Calculated properties

formula, space group, system, theory, computed minimum vertical band gap [eV]
MgZrN2, "R-3m, no. 166", -1% biaxial strain in the (0001) plane, PBEsol0, 3.732